Calculated properties

According to r²SCAN, c-Ge (Fd-3m) containing 1.4×10²¹ V atoms per cm³ on lattice sites (3.12 at.%) (periodic arrangement of neutral dopant atoms, cell size and shape as in the undoped r2SCAN bulk) (remark: not checked against measurements) has a calculated bandgap shift caused solely by the dopants' lattice strain of -0.021 eV.